Computed values

Q: What does optB88-vdW give for the neutral Pt vacancy in monoclinic Ga2 Pt1 Rh3 (P2/m) (24 atoms per supercell)?
A: The density of states within about 0.4 eV of the Fermi level is 0.760 states/eV per atom.

Task: estimate the r2SCAN+SOC result for monoclinic Hf6 N7 Zr1 (C2/m).
Answer: density of states within about 0.4 eV of the Fermi level 0.301 states/eV per atom

Task: estimate the r2SCAN result for Zr6CO (R32).
Answer: density of states within about 0.4 eV of the Fermi level 0.714 states/eV per atom

Task: estimate the HSE03 result for Co incorporated on the Zr sublattice in AlB2-type zirconium boride (1 of 8 replaced).
Answer: density of states within about 0.4 eV of the Fermi level 0.138 states/eV per atom, spin polarisation near the Fermi level -16.28 %, net spin moment of the cell 2.925 μB and largest spin moment on one atom 2.348 μB

Task: estimate the HSE06 result for a neutral interstitial C atom in cubic Ca1 Cu7 O12 (Im$\bar{3}$) (40 atoms per supercell).
Answer: density of states within about 0.4 eV of the Fermi level 0.203 states/eV per atom

Task: estimate the r2SCAN+SOC result for monoclinic Ca2 Ga4 Ge3 La1 Si1 Y1 (Cm).
Answer: density of states within about 0.4 eV of the Fermi level 0.332 states/eV per atom

Q: What does mBEEF give for Ba incorporated on the Sr sublattice (site 1 of 3) in hexagonal Au3 Sr7 (P6$_{3}$mc) (x_Ba = 7.14%)?
A: The density of states within about 0.4 eV of the Fermi level is 0.808 states/eV per atom.

Task: estimate the HSE06 result for the neutral N vacancy (site 3 of 3) in monoclinic C2 Hf2 N3 Zr3 (Cm) (30 atoms per supercell).
Answer: density of states within about 0.4 eV of the Fermi level 0.183 states/eV per atom

Q: What does HSE06 give for rhombohedral Al2 Ba1 Pt1 (R3m)?
A: The density of states within about 0.4 eV of the Fermi level is 0.581 states/eV per atom.

Q: What does TM give for Ag incorporated on the Mg sublattice in tetragonal Au1 Ga1 Mg2 Sr1 (I4mm) (1 of 10 replaced)?
A: The density of states within about 0.4 eV of the Fermi level is 0.558 states/eV per atom.

Q: What does BEEF-vdW give for a neutral Rh vacancy in CrIr2Rh (P4/mmm) (32-atom cell)?
A: The density of states within about 0.4 eV of the Fermi level is 0.962 states/eV per atom, the spin polarisation near the Fermi level is 32.39 % and the largest spin moment on one atom is 1.911 μB.

Task: estimate the r2SCAN+rVV10 result for tetragonal Ge1 Ni8 (I4/mmm).
Answer: density of states within about 0.4 eV of the Fermi level 1.035 states/eV per atom, spin polarisation near the Fermi level -58.99 % and largest spin moment on one atom 0.589 μB

Q: What does HISS give for neutral antisite W on the Mg sublattice in tetragonal Mg2 Rh3 W1 (P4/mmm) (24 atoms per supercell)?
A: The density of states within about 0.4 eV of the Fermi level is 0.381 states/eV per atom.

Q: What does PBEsol give for orthorhombic Ca3 Zn1 (Cmcm)?
A: The density of states within about 0.4 eV of the Fermi level is 1.099 states/eV per atom.

Task: estimate the r2SCAN result for tetragonal Co2 Ti3 W1 (P4/mmm).
Answer: density of states within about 0.4 eV of the Fermi level 0.882 states/eV per atom

Q: What does HSE12 give for Li substituting for Ag in La5Ag2Sb (I4/mcm) (1 in 8)?
A: The density of states within about 0.4 eV of the Fermi level is 0.798 states/eV per atom.